DFT (r2SCAN) predicts that amorphous SiO0.598N0.935 (remark: a learned potential made the glass) has a dielectric constant κ (static) of 6.59.